Simulation summary

| formula | space group | system | functional | result |
|---|---|---|---|---|
| Sc4Ru3Pd | P4/mmm | silver substituting for palladium (Ag_Pd), substitution level 1/4 | DFT-HSE06 | density of states within about 0.4 eV of the Fermi level 0.384 states/eV per atom |
| Au2CuAgGe8P8 | P2 | - | DFT-r2SCAN | density of states within about 0.4 eV of the Fermi level 0.306 states/eV per atom |
| Zr3O | P6322 | - | DFT-PBEsol | density of states within about 0.4 eV of the Fermi level 0.694 states/eV per atom |
| Na6CdGe2 | C2/m | neutral cadmium-site vacancy (V_Cd), periodic cell with 36 atoms | DFT-PBEsol | density of states within about 0.4 eV of the Fermi level 0.333 states/eV per atom |
| Mo3Cu4Al4 | Cm | silver substituting for copper (Ag_Cu) (site 4 of 4), substitution level 1/12 | r2SCAN+rVV10 | density of states within about 0.4 eV of the Fermi level 0.485 states/eV per atom |
| CrCo4Ga3 | P4/mmm | neutral cobalt antisite on the chromium site (Co_Cr), periodic cell with 32 atoms | r2SCAN+rVV10 | density of states within about 0.4 eV of the Fermi level 0.445 states/eV per atom; spin polarisation near the Fermi level 25.60 %; net spin moment of the cell 18.06 μB; largest spin moment on one atom 2.268 μB |
| Sc2ZrS | C2/m | - | DFT-PBEsol | density of states within about 0.4 eV of the Fermi level 1.013 states/eV per atom; shear modulus (Hill average) 26.60 GPa; Young's modulus (Hill average) 71.79 GPa; Poisson's ratio (Hill average) 0.349; longitudinal speed of sound in a polycrystal 5.169 km/s; transverse speed of sound in a polycrystal 2.488 km/s |
| Ti4CuSi4 | C2/m | neutral silicon-site vacancy (V_Si) (9-fold site), periodic cell with 27 atoms | DFT-r2SCAN | density of states within about 0.4 eV of the Fermi level 0.603 states/eV per atom |
| Mg3Ru2Ga3 | P-62m | - | DFT-r2SCAN | density of states within about 0.4 eV of the Fermi level 0.456 states/eV per atom |
| Cu7Al | Fm-3m | neutral copper-site vacancy (V_Cu) (next to 2 Al and 10 Cu), periodic cell with 32 atoms | DFT-PBEsol | density of states within about 0.4 eV of the Fermi level 0.300 states/eV per atom |
| Sr2Ni4SnSb3 | P-4m2 | - | DFT-PBEsol | density of states within about 0.4 eV of the Fermi level 0.586 states/eV per atom |
| iron pyroborate | P-1 | silicon substituting for boron (Si_B) (site 1 of 2), substitution level 1/8 | DFT-PBEsol | density of states within about 0.4 eV of the Fermi level 0.157 states/eV per atom; spin polarisation near the Fermi level -99.78 %; net spin moment of the cell 31 μB; largest spin moment on one atom 3.421 μB |
| CuMnTe2 | P-4m2 | - | DFT-r2SCAN | density of states within about 0.4 eV of the Fermi level 0.454 states/eV per atom; spin polarisation near the Fermi level 64.78 %; largest spin moment on one atom 4.301 μB |
| V3Cr5 | Cmmm | manganese substituting for vanadium (Mn_V) (site 1 of 2), substitution level 1/12 | DFT-r2SCAN | density of states within about 0.4 eV of the Fermi level 0.661 states/eV per atom |
| IrNi3Pd2 | Amm2 | - | MS-PBEl | density of states within about 0.4 eV of the Fermi level 1.054 states/eV per atom; spin polarisation near the Fermi level -29.52 %; largest spin moment on one atom 1.075 μB |
| Co2HfSi2 | I4/mmm | copper substituting for cobalt (Cu_Co), substitution level 1/10 | DFT-PBEsol | density of states within about 0.4 eV of the Fermi level 0.578 states/eV per atom |